DFT results

When Zn on the Ga site (Zn_Ga) in gold gallium oxide (AuGaO2) (P63/mmc, #194) (25% Zn) is calculated with PBE, the lattice constant a is 3.060 Å, the lattice constant c is 12.40 Å, the mean distance from the doped site to its 6 nearest neighbours is 2.075 Å and the change in volume per atom is 0.179 %. When ordered GaTe0.5Se0.5 (P3m1, #156) is calculated with PBE+D3, the electron effective mass is 0.08 m_e. When vanadium manganese boride (VMnB2) (Amm2, #38) is calculated with MACE-MPA-0 (machine-learned potential), the bulk modulus is 232 GPa. When the (010) surface of K2CuAs (Cmcm) (7.6 Å film) is calculated with PBE+D3 (remark: doubtful: it includes the strain energy of another functional's geometry), the surface energy is 0.72 J/m2.